DFT results

zinc-blende GaAs (F-43m), Ge on As's site, charge -1, atom: As with 4 Ga at 2.44 to 2.47 Å, 4.0 Å from the defect
functional: r2SCAN ΔSCF
remark: such values missed their lab check; one k-point can split like atoms by about 0.3 eV
As 3d core-level shift relative to the perfect crystal: -0.28 eV
initial-state term of ΔE_B(As 3d) (defective minus perfect crystal): -0.28 eV
final-state contribution to the As 3d core-level shift relative to the perfect crystal: 0.00 eV